Computed values

Task: estimate the rVV10 result for C7H13ClN2O5 [P21/c].
Answer: electron effective mass 3.55 m_e

Q: What does PBEsol give for CoAu2Ni2 [I4mm]?
A: The formation energy is 0.13 eV/atom.

Q: What does r2SCAN give for MgIrRhAl [F-43m] (+2% biaxial strain in the (001) plane)?
A: The density is 10.12 g/cm³, the mean distance to the nearest neighbour is 2.643 Å, the shortest distance from Rh to its first shell of neighbours is 2.643 Å, the longest distance from Rh to its first shell of neighbours is 2.643 Å and the strain normal to the (001) plane is -1.319 %.

Task: estimate the BEEF-vdW result for CaSn2Te3 [P-3m1] (+2% biaxial strain in the (0001) plane).
Answer: hole mass (harmonic mean over directions) 0.169 m_e, energy relative to the unstrained cell 4.690 meV/atom and mean in-plane stress, positive in tension 1.077 GPa

Q: What does HSE12s give for Ir2Ni [P-3m1] (+1.5% biaxial strain in the (11-20) plane)?
A: The volume is 13.2 Å³/atom.

Task: estimate the HSE06 result for Hf3Nb2Se9Te [P3m1].
Answer: theoretical band gap 0.00 eV

Q: What does r2SCAN give for Zr5In3 [Cmmm]?
A: The formation energy is -0.33 eV/atom.

Task: estimate the r2SCAN+D3(BJ) result for Hf4TaS9Te [P3m1] (remark: doubtful: it includes the strain energy of another functional's geometry).
Answer: formation energy -1.64 eV/atom